{"formula": "ordered Hg0.5Zn0.5NiF4", "sg": "Cmmm", "xc": "HSE06", "theoretical minimum direct band gap [eV]": 4.24, "theoretical Eg (with SOC) [eV]": 4.16}
{"formula": "PuPb2TlBr8", "sg": "P2/m", "xc": "r2SCAN+U", "saturation magnetization [T]": 0.13}